Calculated properties

formula & theory & remark & refractive index at 633 nm \\
\hline
In0.7Mg0.3O1.35 glass & r2SCAN with HSE06's shift & a learned potential made the glass & 2.046 \\
Sn0.66Al0.34O1.83 glass & r2SCAN with HSE06's shift & a learned potential made the glass & 1.953 \\
silicon-carbon-nitrogen-hydrogen glass (34 at.% Si, 28 at.% C, 29 at.% N and 9 at.% H, 2.686 g/cm3) & r2SCAN with HSE06's shift & a learned potential made the glass; this method failed a lab check: refractive index & 2.498 \\
Sn0.6Ga0.21Al0.19O1.8 glass & r2SCAN with HSE06's shift & a learned potential made the glass & 1.981 \\
InZnSnOx glass (In:Zn:Sn = 67:21:12) & r2SCAN with HSE06's shift & a learned potential made the glass & 2.148 \\
In0.6Ga0.24Al0.08Zn0.08O1.46 glass & r2SCAN with HSE06's shift & a learned potential made the glass & 2.047 \\
amorphous Zn75In9W9Sn7 oxide & r2SCAN with HSE06's shift & a learned potential made the glass & 2.078 \\
amorphous Si66N34 at 2.657 g/cm³ & r2SCAN with HSE06's shift & a learned potential made the glass; this method failed a lab check: refractive index & 3.302 \\